[the study of a defect (r²SCAN, against HSE06's band edges)] BaGe4O9 in P321, Cu on Ge's site: formation energy of the defect with the Fermi level at mid-gap, under growth conditions that favour it = 1.70 eV